First-principles data

DFT (r2SCAN) gives Mg1 Pt2 Sn3 (212) (P42/mcm, tetragonal) an electron work function of 4.33 eV. DFT (r2SCAN) gives Mg3 Ni2 (111) (Cmmm, orthorhombic) (spin-unpolarized) an electron work function of 3.71 eV. DFT (r2SCAN) gives CuAl2-type Zr2Ni (100) (spin-unpolarized) an electron work function of 3.74 eV. DFT (r2SCAN) predicts that the (001) surface of MoBe2 (I4/mmm) has an electron work function of 3.57 eV. DFT (r2SCAN) gives Pd5 Sb3 (30-1) (C2/c, monoclinic) an electron work function of 4.70 eV. DFT (r2SCAN) gives Ag12 Ba2 Mg2 Pd3 (10-11) (R-3m, rhombohedral) an electron work function of 3.21 eV. DFT (r2SCAN) gives Ga2 Ir1 Pd1 (221) (Fm-3m, cubic) an electron work function of 4.58 eV. DFT (r2SCAN) gives B2 P1 Re1 W4 (213) (I4/mcm, tetragonal) an electron work function of 4.78 eV. r2SCAN+rVV10 predicts that the (40-1) surface of Co2Ta4Se13 (C2/m) (no spin) has an electron work function of 4.93 eV. DFT-PBEsol gives α-WB (001) (I41/amd, tetragonal) an electron work function of 4.71 eV. DFT (r2SCAN) gives In1 Mg1 Pd1 (110) (F-43m, cubic) an electron work function of 4.00 eV. DFT (r2SCAN) predicts that Ga5 Ho3 (310) (Cmcm, orthorhombic) has an electron work function of 3.71 eV.